[SCAN] Tl4CdI6 (P4/mnc): formation enthalpy = -0.68 eV/atom